Within r2SCAN, tetragonal YCoAsO (P4/nmm, #129) (remark: the magnetic order is undecided) is found to have a magnetic moment per atom of 0.14 μB per atom.
Within r2SCAN, tetragonal DyCo₂Ge₂ (I4/mmm, #139) (remark: 4f moments left out) is found to have a magnetic moment per atom of 0.00 μB per atom.
monoclinic Bi₈RuSb₃S₁₆Br₄ (C2/m, #12) was studied in r2SCAN+rVV10, where its magnetic moment per atom equals 0.00 μB per atom.
orthorhombic Sr₂Mn₂O₅ (Pbam, #55) was studied in r2SCAN, where its magnetic moment per atom equals 0.00 μB per atom.
trigonal Zr₉C₂N₄ (P-3c1, #165) was studied in r2SCAN, where its magnetic moment per atom equals 0.04 μB per atom.
rhombohedral Co₄AlGe₃ (R3, #146) was studied in r2SCAN, where its magnetic moment per atom equals 0.38 μB per atom.
triclinic BiMnO(AsO₄) (P-1, #2) was studied in HSE06, where its magnetic moment per atom equals 0.00 μB per atom.
Within r2SCAN, Sc3As2Se (Immm) is found to have a magnetic moment per atom of 0.00 μB per atom.